First-principles data

Crystal  Space group  Case  Theory  Remark  Result
FePSe  P21/c, no. 14  +0.75% uniaxial deformation along [001]  DFT (PBEsol)  -  energy relative to the unstrained structure 0.798 meV/atom; uniaxial stress σ (positive in tension) 2.559 GPa
Sc3Fe2Ru6Ni  R-3m, no. 166  -  r2SCAN meta-GGA  doubtful  average volume per atom 15.4 Å3/atom
AuCu3Sn4  C2/m, no. 12  biaxial ε_∥ = -2.4%, (100) plane  PET-MAD-S 1.6 (machine-learned potential)  -  average volume per atom 19.2 Å3/atom
In2Al3AsSb4  Cm, no. 8  -  PET-OMat-S+D3(BJ) (machine-learned potential)  -  enthalpy of formation -0.09 eV per atom